DFT results

CuAl2-type Ta2Ni (space group I4/mcm) | r2SCAN meta-GGA | bulk modulus: 232 GPa
rhombohedral CdAlAsS (11-20) surface (space group No. 160) | r2SCAN meta-GGA | ionization potential: 5.80 eV
tetragonal CuInGeSe4 (space group No. 82) | r²SCAN+rVV10 | lowest optical vibration at Γ: 65 cm⁻¹ | top vibration frequency: 281.9 cm⁻¹
ScHf6N8 (space group Fm-3m) | phonons alone in r²SCAN, at 300 K | mean free path of electrons at 300 K in r2SCAN: 10.3 nm
Sc5Si6 (space group Cmmm) | r2SCAN meta-GGA | width of the hyperbolic range of photon energy: 0.00 eV | chroma C*: 5 | lightness L*: 76 | redness a*: 1 | yellowness b*: 5 | least plasma energy over polarisations: 2.25 eV
orthorhombic Cu3NbSe2S2 (space group No. 35) | HSE06 with spin-orbit coupling | share of the conduction edge's spins on one axis in HSE06: 83 % | spin splitting at the conduction edge in HSE06: 0.000 meV | band gap with spin-orbit coupling in HSE06: 2.29 eV | share of the valence edge's spins on one axis in HSE06: 94 % | spin splitting at the valence edge in HSE06: 3 meV | linear coefficient of the valence edge's spin splitting in HSE06: 0.13 eV Å
Hf3O (space group R-3c) | the Boltzmann equation for a metal (on r²SCAN's electron-phonon coupling, with PBEsol's spin-orbit correction) | mean free path of electrons at 300 K: 7.5 nm | phonon-limited resistivity at 300 K: 53.76 μΩ cm | resistivity at 300 K of a square wire 8 nm wide in r2SCAN, with any correction for spin-orbit coupling: 52.3 μΩ cm | Drude lifetime of the electrons at 300 K in r2SCAN, with any correction for spin-orbit coupling: 21.5 fs | ratio of the highest to the lowest resistivity by direction in r2SCAN, with any correction for spin-orbit coupling: 2.41 | phonon-limited resistivity at 300 K along the best direction in r2SCAN, with any correction for spin-orbit coupling: 32.81 μΩ cm
LiNiSbO4 (space group Imma) | r²SCAN+U | free path beyond which half of the heat is carried at 300 K by the Boltzmann equation in r2SCAN+U: 67.8 nm | share of the heat-carrying phonons' scattering that is by four-phonon collisions at 300 K by the Boltzmann equation in r2SCAN+U: 3.1 %
AgF (space group Pm-3m) | PBE0 | static dielectric constant: 19.4 [expt.: AgF (Fm-3m): static permittivity 9.1]
LaSiO3F (space group P-62c), (10-12) surface | r2SCAN meta-GGA | surface energy: 1.10 J/m2
hexagonal CuSb (space group No. 194) | r²SCAN+rVV10 | mean linear thermal expansion at 300 K in the full quasi-harmonic approximation by r2SCAN: 17.6 10⁻⁶/K | share of the positive part of the expansion at 300 K that modes with a negative Grüneisen parameter cancel, by r2SCAN with dispersion forces: 0.00 %
triclinic Cs2Li2SiO4 (space group No. 2) | r²SCAN, quasi-harmonic to first order | mean linear thermal expansion at 300 K by r2SCAN: 18.7 10⁻⁶/K | mean Grüneisen parameter at 300 K by r2SCAN: 1.11 | thermal pressure coefficient at 300 K by r2SCAN: 2.16 MPa/K